Calculated properties

| Crystal | System | Method | Mean density of states in a window of roughly ±0.2 eV centred on EF [states/eV per atom] |
|---|---|---|---|
| Ge3O4 | (010) thin film, about 12 Å thick, with Se for the outermost O | GGA-PBEsol | 0.077 |